First-principles data

a 5-atom Ta cluster on monolayer MoTe2, lowest form found, unreacted with the surface by r2SCAN+rVV10 (remark: this method missed its lab check; rests on an intact structure that is metastable against reacting with the surface; the program warned about an electronic state) → energy per atom to break the cluster up completely into isolated adatoms on the surface 2.80 eV, energy to remove one atom from the cluster as an isolated adatom 4.06 eV
Ir(111), with a quarter layer of O in fcc hollows (2×2), band of the bend of CH bonded to two C and Ru (mixed with the C-C stretch of CH bonded to two C and Ru; the 4th highest in wavenumber of 7 such; one mode per cell) at the reacting site after the step RuCp2 → C10H9Ru* + H* (RuCp2 dissociates at a C-H bond of a ring), 1.0 nm² cell by r2SCAN+rVV10 (remark: the product may have lower forms) → relative weight of the specified vibration in the band 51 %
hexagonal La2O3 (P-3m1), Hf on La's site next to Zr on La's site, charge +1, spin 1/2, about Cs symmetry by HSE06 hybrid DFT (remark: this charge is never the stable one) → total hafnium spin population 0.01 electrons, total lanthanum spin population 0.37 electrons, total oxygen spin population 0.45 electrons, total zirconium spin population 0.18 electrons
amorphous In-Ga-Zn oxide (In:Ga:Zn = 1:4:1), O atom (bonded to 3 Ga; 2.36 Å from the defect) at an O vacancy (charge +2; the missing O was bonded to 3 Ga; nearest metals Ga at 1.7 Å, Ga at 2.3 Å, Ga at 2.3 Å, Ga at 3.4 Å and Ga at 3.6 Å) by r2SCAN meta-GGA (remark: such values missed their lab check; a learned potential made the glass) → nuclear quadrupole coupling constant C_Q of ¹⁷O 5.33 MHz, EFG asymmetry parameter η 0.22
gas-phase reaction Hf(CH3)2Cp2 + cyclo[OSiH2OSiH2OSiH2OSiH2] → Hf(OSiH2OSiH2OSiH2OSiH2(cyclo[CHCHCHCHCH]))(CH3)2Cp, second reactant: a molecular model of a siloxane ring of four Si; surface modeled: silica by transition-state theory with Eckart tunneling on PBE0-D3(BJ)//ωB97X-D3(BJ) (remark: not checked against measurements; another of the model's groups binds in the highest saddle, which may lie too low) → log10 of the high-pressure-limit rate constant (cm³ molecule⁻¹ s⁻¹) at 100 °C -38.0, log10 of the high-pressure-limit rate constant (cm³ molecule⁻¹ s⁻¹) at 200 °C -33.6, log10 of the high-pressure-limit rate constant (cm³ molecule⁻¹ s⁻¹) at 300 °C -30.6, log10 of the high-pressure-limit rate constant (cm³ molecule⁻¹ s⁻¹) at 400 °C -28.5
c-BN, Si on the B site next to a B vacancy, charge 0, spin 1, about Cs symmetry, nucleus: B with 4 N at 1.50 to 1.58 Å, 3.09 Å from the atom with the most spin, mean of 2 alike by HSE06 hybrid DFT (remark: in a test radical the isotropic part was over 25% off the all-electron value) → ¹¹B isotropic HFCC -7.45 MHz, ¹¹B anisotropic hyperfine constant b (A∥ = a + 2b) 0.99 MHz
intermediate in the aqueous cleavage of the Si-O bond of Si(CH3)2(OH)-OSi(OH)3 (a cluster model of a low-k organosilicate) by F⁻ with NH4⁺, 3 further explicit waters, etchant at 1 mol/L, its parts already together, associative path; at this point: adduct by ωB97M-V/SMD//B3LYP-D4 → WBI of the Si–O bond to the leaving group 0.46, IAO net charge q(Si) of the central atom 1.71 e, q_IAO(leaving O) -1.03 e, Wiberg bond index of the newly formed Si–F bond 0.43
isolated Cu atom on Pt(111) precovered with 1/4 monolayer of N by r2SCAN+rVV10 (remark: this method missed its lab check on metal adatoms; the program warned about an electronic state; the added element's arrangement is assumed) → adatom binding energy relative to the free atom (negative = bound) -3.356 eV